Calculated properties

Q: What does LDA give for Ba2PCl in R-3m, rhombohedral (+4.5% uniaxial strain along [1-100], other dimensions held)?
A: The strain energy is 12.50 meV per atom and the stress along the uniaxial loading direction (positive for tension) is 2.726 GPa.

Task: estimate the PBEsol result for ordered Ga0.5Al0.5As0.5Sb0.5 in P3m1, trigonal (+1.8% shear strain between [1-100] and [0001]).
Answer: strain energy 0.678 meV per atom and σ_shear 0.467 GPa

Q: What does PBE give for SiGe3 in P3m1 (+1% biaxial strain in the (0001) plane)?
A: The strain energy is 2.294 meV per atom and the mean in-plane stress σ∥ (positive = tensile) is 1.581 GPa.

Q: What does MACE-MPA-0 (machine-learned potential) give for a two-dimensional structure of HfS2 (+1.5% uniaxial strain in its plane, at right angles to a shortest lattice vector)?
A: The strain energy is 2.036 meV per atom and the σ2D (uniaxial, tensile positive) is 1.117 N/m.

Q: What does MACE-MPA-0 (machine-learned potential) give for SrCaSTe in R3m (+2% uniaxial strain along [0001])?
A: The strain energy is 1.978 meV per atom and the stress along the uniaxial loading direction (positive for tension) is 1.063 GPa.

Task: estimate the SevenNet-0 (machine-learned potential) result for TiNiGe2 in Pmn21, orthorhombic (-2.25% uniaxial strain along [100], other dimensions held) (remark: doubtful: it relaxed to a cell whose proportions differ from the given one's by over 8%).
Answer: strain energy 5.433 meV per atom and stress along the uniaxial loading direction (positive for tension) -5.399 GPa

Q: What does SevenNet-0 (machine-learned potential) give for TiIr3O8 in Cmmm, orthorhombic (-2% uniaxial strain along [001])?
A: The strain energy is 2.469 meV per atom and the stress along the uniaxial loading direction (positive for tension) is -3.474 GPa.

Q: What does r²SCAN give for K6Si2O7 in P21/c (+0.8% uniaxial strain along [010])?
A: The strain energy is 0.210 meV per atom and the stress along the uniaxial loading direction (positive for tension) is 0.495 GPa.

Task: estimate the r²SCAN result for ordered Sn0.5Ge0.125Si0.375 in Pmm2, orthorhombic (+1.2% biaxial strain in the (010) plane).
Answer: strain energy 3.067 meV per atom and mean in-plane stress σ∥ (positive = tensile) 1.551 GPa

Task: estimate the PET-MAD-S 1.6 (machine-learned potential) result for NbTi3O8 in C2/m, monoclinic (+2.4% biaxial strain in the (100) plane).
Answer: strain energy 10.36 meV per atom and mean in-plane stress σ∥ (positive = tensile) 6.641 GPa

Task: estimate the PET-OMat-S (machine-learned potential) result for Au2Ni3Sn2 in C2/m (+1.5% uniaxial strain along [001]).
Answer: strain energy 1.040 meV per atom and stress along the uniaxial loading direction (positive for tension) 1.232 GPa

Q: What does optB88-vdW give for ordered Ta0.5Nb0.5N in P-6m2, hexagonal (-2% uniaxial strain along [0001])?
A: The strain energy is 10.67 meV per atom and the stress along the uniaxial loading direction (positive for tension) is -15.44 GPa.